Formula & Space group & System & Theory & Result \\
\hline
rhombohedral Sc$_4$RuCu$_2$Zn & R$\bar{3}$m, No. 166 & neutral Sc vacancy (next to 4 Cu, 3 Ru, 6 Sc and 1 Zn), 32-atom cell, from the pure elements & SevenNet-0 (machine-learned potential) & formation energy 2.22 eV \\
cubic Zr$_6$AgIn & Pm$\bar{3}$, No. 200 & substitutional Mg on the In site, 1 in 4 & r²SCAN & a-axis lattice constant 5.592 Å; average distance from the impurity site to the 12 nearest atoms 3.141 Å; atomic volume change ΔΩ/Ω$_0$ 0.135 % \\
tetragonal W$_4$Rh$_5$Zn(110) & P4/mmm, No. 123 & 5.8 Å film & HISS & mean density of states in a window of roughly ±0.2 eV centred on E$_F$ 0.614 states/eV per atom \\
rhombohedral Rh$_3$InPbS$_2$ & R$\bar{3}$m, No. 166 & - & MS2 & mean density of states in a window of roughly ±0.4 eV centred on E$_F$ 0.268 states/eV per atom \\